{"compound": "bare tungsten(110)", "system": "reaction Si(nBu)(OH)3 → C4H11O3Si* + H* (by O-H scission; Si(nBu)(OH)3 = butyltrihydroxysilane), in-plane cell area 1.13 nm², pressure of the gas 10 Pa", "method": "transition-state theory on optB88-vdW//r2SCAN+rVV10", "remark": "r2SCAN+rVV10 missed its lab check on sticking probabilities; the adsorbed molecule has a nearly broken bond; with estimated vibrations", "log10 of the site-normalized net reaction rate in s⁻¹ at 150 °C, with competing channels neglected": 4.3, "log10 of the site-normalized net reaction rate in s⁻¹ at 250 °C, with competing channels neglected": 4.3, "log10 of the site-normalized net reaction rate in s⁻¹ at 350 °C, with competing channels neglected": 4.3, "log10 of the site-normalized net reaction rate in s⁻¹ at 450 °C, with competing channels neglected": 4.2}
{"compound": "Ru", "space_group": "P63/mmc", "system": "off-center N on Ru's site", "method": "PBEsol + defect scattering theory", "average residual resistivity per at.% over crystal directions, dilute limit [μΩ cm per at.%]": 8.94}
{"compound": "rock salt Ga0.75Sc0.25N with B on 2.08% of the cation sites", "system": "stress-free, one quasi-random Ga35Sc12BN48 cell", "method": "GGA-PBEsol", "remark": "not checked against measurements", "unit-cell parameter a [Å]": 4.295}
{"compound": "reaction Si2* → 2 Si* on Si-terminated IrSi(011) (axes b < a < c)", "method": "r2SCAN+rVV10//rev-vdW-DF2", "remark": "not checked against measurements", "reaction energy relative to isolated adsorbed species, without coadsorbate interactions [eV]": -0.23}
{"compound": "a-InGaZnO₄", "system": "O atom (bonded to 1 In, 1 Ga and 1 Zn; 3.63 Å from the defect) at an O vacancy (charge 0; the missing O was bonded to 2 In and 2 Zn; nearest metals In at 1.4 Å, Zn at 1.8 Å, In at 2.4 Å, Zn at 2.8 Å and In at 3.8 Å)", "method": "HSE06 on r2SCAN geometries", "remark": "such values missed their lab check; a learned potential made the glass", "nuclear quadrupole coupling constant C_Q of ¹⁷O [MHz]": 5.01}
{"compound": "five-coordinate site of GaF₃(011̄2)", "system": "reaction Ga(OCH3)* + F* + CH3OH(g) → Ga(OCH3)2* + HF(g) at a top Ga atom (originally bonded to 5 F), 2.01 nm² supercell", "method": "rev-vdW-DF2//r2SCAN+rVV10", "remark": "not checked against measurements; a state may be metastable", "ligand-uptake reaction energy [eV]": 0.24}
{"compound": "adsorbate-free Si(001)-(2×1)", "system": "reaction SiHCl3(g) → SiHCl2* + Cl* (dissociative adsorption; the two halves go to the two atoms of one dimer) at whichever two nearby dimer atoms give the lowest path (bare Si and bare Si), 2.36 nm² supercell", "method": "transition-state theory on HSE06-D3(BJ)//r2SCAN+rVV10", "remark": "r2SCAN+rVV10 missed its lab check on barriers; a barrierless path may exist", "log10 k (s⁻¹) for barrier crossing from the adsorbed state, 800 °C": 11.3, "log10 k (s⁻¹) for barrier crossing from the adsorbed state, 1000 °C": 11.4}
{"compound": "gas-phase dissociative electron attachment e⁻ + GeH3(OMe) → GeH3 + OCH3⁻", "method": "CCSD(T)//ωB97X-D3(BJ)", "remark": "not checked against measurements", "minimum energy thermochemically required for the reaction at 0 K [eV]": 2.24}
{"compound": "dried amorphous SiO2, with strained, exposed Si and 1.4 free OH per nm²", "system": "surface Si atom (bonded to 3 O, and to C of the adsorbate; 1.4 Å below the adsorbate-free surface's top heavy atom) beside reacted AlMe2Cl (split into CH3AlCl (on O) and CH3 (on Si)), coverage 0.69 per nm²", "method": "r2SCAN+rVV10", "remark": "one small patch, and a learned potential made the glass; the surface is metastable, as it has a lower form; other products may be lower", "Si-O bond length (min) [Å]": 1.62, "maximum Si–O bond length [Å]": 1.65, "Si–C(ads) bond length [Å]": 1.84}
{"compound": "gaseous In(NHMe)", "system": "name: (methylamido)indium", "method": "binary-encounter-Bethe (BEB) theory on Hartree-Fock orbitals with an ωB97M-V threshold", "remark": "not checked against measurements", "total electron ionization cross section at 50 eV [Å²]": 9.66, "total electron ionization cross section at 70 eV [Å²]": 10.1, "total electron ionization cross section at 100 eV [Å²]": 9.75, "total electron ionization cross section at 200 eV [Å²]": 7.83, "total electron ionization cross section at 500 eV [Å²]": 4.72, "total electron ionization cross section at 1000 eV [Å²]": 2.91}
{"compound": "dissociative electron attachment to gas-phase HfOBr yielding HfO⁻ + Br", "method": "CCSD(T)//ωB97X-D3(BJ)", "remark": "not checked against measurements; includes a large, rough spin-orbit shift", "minimum energy thermochemically required for the reaction at 0 K [eV]": 2.86}
{"compound": "BCl₃ adsorbate on the clean (111) surface of platinum", "system": "not dissociated, surface concentration 0.94E14 cm-2", "method": "vdW-DF2", "remark": "the same calculation in r2SCAN+rVV10 missed its lab check", "adsorption energy, negative when adsorption is favourable [eV]": -0.36}